r2SCAN gives monoclinic β-Ga2O3 (C2/m) with 8.33% of the Ga atoms replaced by Tl (3.2×10²¹ cm⁻³) (periodic array of neutral dopants, site beside 6 O, at the undoped r2SCAN lattice, site symmetry m) (remark: not checked against measurements) a lattice strain along a if the cell were freed of 1.138 %, a lattice strain along b if the cell were freed of 1.733 %, a lattice strain normal to a and b if the cell were freed of 0.816 %, a linear lattice strain per dopant density of 3.88 Å³ and a calculated change in the band gap from the dopants' lattice strain alone of -0.292 eV. r2SCAN+rVV10//rev-vdW-DF2 gives the reaction CHNCH* → HCN* + CH* on Si-terminated CoSi2(111) (remark: the same calculation in rev-vdW-DF2 missed its lab check) an activation barrier from the adsorbed reactant of 1.06 eV. HSE06 gives a substitutional C impurity at the Si site complexed with interstitial H in zinc-blende SiGe (an ordered alloy, charge 0, spin 1/2, about C3v symmetry, nucleus: Ge with 4 Si at 2.39 to 2.40 Å, 3.65 Å from the atom with the most spin, mean of 3 alike) (remark: the isotropic part lacks core polarization) a principal ⁷³Ge hyperfine value (smallest in size) of -16.1 MHz, a principal ⁷³Ge hyperfine value (middle in size) of -16.8 MHz and a principal ⁷³Ge hyperfine value (largest in size) of -21.0 MHz. rev-vdW-DF2 predicts that the deposition of MoSi2(s) from MoCl4(g) and 6 SiH2Cl2(g), releasing 4 SiCl4(g) and 6 H2(g) (remark: this method missed its lab check, putting depositions too far uphill) has an electronic reaction energy of -4.43 eV, a reaction free energy with each gas at 1 bar (200 °C) of -5.27 eV, a reaction free energy with each gas at 1 bar (300 °C) of -5.40 eV and a reaction free energy with each gas at 1 bar (400 °C) of -5.54 eV. LDA on r2SCAN geometries gives slip by 1/2[1-10] on the (111) plane in zinc telluride (F-43m, no. 216) (shuffle set, free-electron concentration of 2×10²⁰ cm⁻³) (remark: not checked against measurements) a unstable stacking fault energy (relaxed only along the normal) of 720 mJ/m². r2SCAN+rVV10 predicts that a free-standing (011) slab of antipolar orthorhombic (Pbca) Hf0.5Zr0.5O2 with 8 cation layers (10.0 x 5.2 x 5.1 Å reference cell for hkl, interleaved Hf and Zr planes, uncovered surfaces) (remark: not checked against measurements) has an effective coordination number in cation layer 7 (counted from the face with the higher vacuum level) of 6.3 and an effective coordination number in cation layer 8 (counted from the face with the higher vacuum level) of 4.7. ωB97M-V//ωB97X-D3(BJ) predicts that the gas-phase dissociative ionization e⁻ + In(NEtMe)3 → In(NEtMe)2 + NEtMe⁺ (rearranged) + 2 e⁻ (remark: not checked against measurements) has a thermochemical threshold energy at 0 K of 7.57 eV. r2SCAN gives a substitutional C impurity at the O site complexed with a substitutional Cl impurity at the O site in monoclinic gallium oxide (lowest formation energy configuration for each q) (remark: not checked against measurements) a lowest principal value of the elastic dipole (positive if it expands the crystal) (charge -1, Fermi level at the valence band top) of 22.1 eV, a middle principal value of the elastic dipole (positive if it expands the crystal) (charge -1, Fermi level at the valence band top) of 22.8 eV and a highest principal value of the elastic dipole (positive if it expands the crystal) (charge -1, Fermi level at the valence band top) of 23.9 eV. rev-vdW-DF2//r2SCAN+rVV10 gives the reaction Mo(CO)6 → Mo(CO)5* + CO on AlN(0001), with NH2 on three in four of the top Al atoms and NH3 on the rest (1.00 nm² cell) (remark: not checked against measurements; the polar slab has an unscreened field) a reaction energy (from the separated reactants to the adsorbed products) of 0.28 eV, a reaction energy (from the separated reactants to the separated products) of 0.46 eV and a desorption energy of the gaseous product of 0.18 eV. harmonic transition-state theory on r2SCAN+rVV10//rev-vdW-DF2 gives the reaction Rh(acac)(CO)2* → Rh(CH3C(O)CHC(CH2)O)(CO)2* + H* on Rh(111) precovered with 3.8 NH per nm² (1.57 nm² cell, acac: acetylacetonate) (remark: the same calculation in rev-vdW-DF2 missed its lab check on clean surfaces' barriers; the slab's lower magnetic state isn't used; may be too fast, as any rise to the separated fragments isn't counted) a log10 of the forward rate constant in s⁻¹ (200 °C) of 10.4, a log10 of the forward rate constant in s⁻¹ (300 °C) of 10.7, a log10 of the forward rate constant in s⁻¹ (400 °C) of 11.0 and a log10 of the reaction probability per collision from the gas (300 °C, if the layer doesn't block it) of 0.0. one-shot HSE06 on r2SCAN+rVV10 orbitals and geometries predicts that a free-standing (112) slab of tetragonal (P42/nmc) HfO2 with 8 cation layers (reference cell for hkl: 3.6 × 3.6 × 5.2 Å, adsorbate loading per face: 3 HCl per 36 Å²) (remark: this method missed its lab check; it may have no barrier to the lower form; sensitive to the arrangement of H; only metastable; the k-mesh can miss a band edge) has an ionisation energy (from the bulk band edge, mean of both faces) of 9.82 eV. RPBE ΔSCF on r2SCAN+rVV10 geometries gives a surface Ru atom (bonded to H and 9 Ru, and to B of the adsorbate; 1.2 Å below the adsorbate-free surface's top heavy atom) beside intact adsorbed B2H6 on Ru(0001) with one hcp-bound O atom per four top-layer Ru atoms (2×2 periodicity) (areal coverage of 0.99 per square nanometer) (remark: its lab check passed, but had no case like this; at best metastable, as a reacted form is lower) a core-level Ru 3d5/2 binding energy (from the Fermi level, calibrated to one measured line) of 279.65 eV and a core-level Ru 3d5/2 binding-energy shift (relative to the substrate's own line) of -0.34 eV. ωB97M-V//ωB97X-D3(BJ) gives the gas-phase dissociation Ti(SiCl3)Cl3⁺ (rearranged) → Ti(SiCl3)Cl2⁺ + Cl (remark: not checked against measurements; a ground state's spin is unsure) a dissociation energy at 0 K of 4.23 eV. PBEsol gives the bcc Mo/fcc Ir heterointerface with Mo(110) ∥ Ir(111) as the contact planes (layer sequence from the bottom, lattice-matched with 14:15 surface cells, maximum strain of 1.1%, close-packed rows rotated 11° from the crystal below, about 50% of atoms randomly exchanged between the two boundary planes, most stable of 3 small samples) (remark: the same calculation in r2SCAN missed its lab check; the mixing is imposed, and needn't be stable) a work of adhesion (between the lower Mo and the upper Ir, including the energy of unmixing) of 6.03 J/m². transition-state theory with Eckart tunneling on r2SCAN-D4//ωB97X-D3(BJ) gives the gas-phase addition WOCl4 + SiH2Cl2 → W(SiH2ClO)Cl5 (remark: not checked against measurements; may be far slower at low pressure) a log10 of the rate constant in cm³ molecule⁻¹ s⁻¹ (100 °C, high-pressure limit) of -26.4, a log10 of the rate constant in cm³ molecule⁻¹ s⁻¹ (200 °C, high-pressure limit) of -24.0, a log10 of the rate constant in cm³ molecule⁻¹ s⁻¹ (300 °C, high-pressure limit) of -22.4 and a log10 of the rate constant in cm³ molecule⁻¹ s⁻¹ (400 °C, high-pressure limit) of -21.3. PBE0-D3(BJ)/SMD//B3LYP-D4 predicts that neutral Ge–Si bond hydrolysis in GeH3–SiH3 (SiGe cluster model) in water (model with 3 extra explicit waters, reacting directly in pure water without forming an adduct) (remark: this method missed its lab check; ωB97M-V's barriers for Ge and SiGe are far above those from measured etch rates) has a Gibbs energy barrier at 25 °C (largest rise from the reactants or any minimum reached first) of 194.1 kJ/mol and a log10 of the Eyring rate per bond in s⁻¹ (25 °C, in pure water) of -21.2. transition-state theory on r2SCAN+rVV10 predicts that bis(ethylcyclopentadienyl)ruthenium adsorbed on a full inhibitor layer of 1,3-dimethylimidazol-2-ylidene (bound by IMe → C5H7N2* + ½ H2; 3.4 per nm²) on Cu(111) (clean surface) (1.48 nm² periodic slab, gas held at 10 Pa) (remark: not checked against measurements; with estimated vibrations) has a log10 of the equilibrium fractional coverage by the intact molecule, ignoring reactions (250 °C) of -8.1. rev-vdW-DF2//r2SCAN+rVV10 predicts that the reaction MoOF4 → MoOF3* + F* on amorphous WO3 with 4.1 OH/nm² (model of the native oxide on W) (cell footprint 1.46 nm²) (remark: r2SCAN+rVV10 missed its lab check on barriers; one patch of a glass that a learned potential made; other bonds change too) has an activation barrier (from the adsorbed state) of 0.40 eV and a transition-state energy (relative to the separated reactants) of -0.40 eV. PBEsol + defect scattering theory gives a substitutional Cr impurity at the Al site in copper dialuminide (I4/mcm, no. 140) (remark: not checked against measurements; the functionals differ widely) a residual resistivity in the dilute limit (averaged over directions) of 8.98 μΩ cm per at.%. DD-PBE0 on HSE06 geometries gives an Y monovacancy in C-type yttrium oxide (charge +2, spin 3/2, on the Y site with 6 O at a mean 2.28 Å, about C2 symmetry, nucleus: O with 1 O at 1.32 Å and 2 Y at 2.57 to 2.62 Å, 3.67 Å from the atom with the most spin, mean of 2 alike) (remark: the state is in doubt; the ground state is unsure) an isotropic ¹⁷O hyperfine coupling a of -15.9 MHz, an axial ¹⁷O hyperfine coupling b (A∥ = a + 2b) of -28.2 MHz and a net spin on the atom (in its Voronoi cell) of 0.482 electrons. PBE0-D3(BJ)//ωB97X-D3(BJ) predicts that the gas-phase dissociation HfCl2(OMe) → HfCl(OMe) + Cl (remark: not checked against measurements; the spin-orbit correction may lower a closed shell slightly too much) has a bond dissociation energy at 0 K of 5.28 eV. scalar-relativistic MP2 predicts that a neutral Cr atom interacting with a neutral Nb atom in vacuum (collision: head-on, energy: CM frame, electronic state: lowest found) (remark: not checked against measurements; far from CCSD(T), as second order isn't enough) has a distance of closest approach (at 10 eV) of 1.292 Å and a distance of closest approach (at 30 eV) of 1.176 Å. r2SCAN ΔSCF predicts that Bi on Si's site next to interstitial Si in diamond cubic Si (Fd-3m) (charge -1, atom: Bi with 7 Si at 2.52 to 3.24 Å, part of the defect) (remark: such values missed their lab check, which had only other elements; one k-point can split like atoms by about 0.3 eV; the frozen core may make Bi's shifts too large) has a core-level Bi 4f binding-energy shift (relative to Bi on Si's site at charge +1) of -1.80 eV, an initial-state part of the Bi 4f shift (relative to Bi on Si's site at charge +1) of -1.42 eV and a final-state (screening) part of the Bi 4f shift (relative to Bi on Si's site at charge +1) of -0.38 eV. HSE06 predicts that V_O + 2 F near the a-HfO2/a-In3GaZn2O8 interface (6.4 Å into the a-In3GaZn2O8 from interface 1) (remark: one site in one model) has a net spin moment (charge state 0) of 0.00 μB. harmonic transition-state theory on RPBE//rev-vdW-DF2 gives the reaction SiH2F* → SiH2* + F* on Ir(211) a log10 of the backward rate constant in s⁻¹ (300 °C, per site at unit coverages) of 7.9. HSE06 (partly with r2SCAN force constants) + Boltzmann transport (3- and 4-phonon and isotope scattering) predicts that 4H-silicon carbide (P6_3mc, no. 186) (4H structure, single-mode relaxation-time approximation at 300 K) has a phonon frequency (below which 10% of the heat is carried) of 1.6 THz, a phonon frequency (below which 50% of the heat is carried) of 4.9 THz and a phonon frequency (below which 90% of the heat is carried) of 11 THz. r2SCAN+rVV10//rev-vdW-DF2 predicts that an adlayer of Me-amd on Sc/Si-terminated ScSi(010) (axes c < a < b) (1.6 nm² cell, Me-amd: N,N'-dimethylacetamidinate) (remark: not checked against measurements; a forced packing, past saturation) has a mean formation energy per adsorbate (4.4 per nm², against CH4(g), NH3(g) and H2(g)) of 3.41 eV. TASK on r2SCAN geometries predicts that H-doped SnO2 (P42/mnm, 3.12% of O sites substituted, 1.7×10²¹ cm⁻³) (periodic dopants in charge state q = 0, undoped lattice parameters from r2SCAN, w/o SOC) (remark: the same calculation in HSE06 missed its lab check; the mass is rough, as the band is strongly mixed) has an optical effective mass of the electrons of 0.653 m_e and a unscreened plasma energy of 1.91 eV. PBE0-D3(BJ)//ωB97X-D3(BJ) predicts that the gas-phase ion-pair formation e⁻ + MnMe(CO)3 → Mn(CO)3⁺ + CH3⁻ + e⁻ (remark: not checked against measurements; a ground state's spin is unsure) has a thermochemical threshold energy at 0 K of 8.61 eV. ωB97M-V//ωB97X-D3(BJ) gives gaseous Mo(CO)(CNMe) (name: carbonyl(methyl isocyanide)molybdenum) (remark: a ground state's spin is unsure) a change in the cation's energy on relaxing from the neutral's geometry of -0.96 eV. PBE0-D3(BJ) gives gaseous Nb(OiPr)5 a shortest Nb-O distance (centre to ligand) of 1.891 Å, a longest Nb-O distance (centre to ligand) of 1.918 Å, an intrinsic atomic orbital charge on the central Nb of 1.79 e and a Bader charge on the central Nb of 2.86 e. r2SCAN+rVV10 gives the removal of one surface atom as W(g) on F-adsorbed W(110) (θ = 14.2 F/nm², initially adsorbate-free surface) (simulation cell with a 0.85 nm² cross-section parallel to the surface) (remark: not checked against measurements; an upper bound) a removal energy (at the easiest site found, with any ligands taken from the surface) of 8.28 eV.